Task: estimate the SevenNet-l3i5 (machine-learned potential) result for BiLuO₄ (C2/c).
Answer: G_Hill 50.53 GPa, Young's modulus (Voigt–Reuss–Hill average) 132.1 GPa, Voigt-Reuss-Hill Poisson ratio ν_VRH 0.307, longitudinal acoustic velocity (polycrystalline average) 4.364 km/s, speed of sound (shear waves, polycrystal) 2.304 km/s and Debye temperature (elastic) 325.9 K

Task: estimate the DFT-HSE06 result for a neutral Al vacancy (next to 9 Al and 2 Mn) in MnCoAl12 (Amm2) (28-atom cell, from the pure elements) (remark: doubtful: it includes the strain energy of another functional's geometry).
Answer: defect formation enthalpy ΔHf 1.6 eV